First-principles data

AgSe (F-43m); PW91 (remark: doubtful: it includes the strain energy of another functional's geometry); formation energy 0.07 eV/atom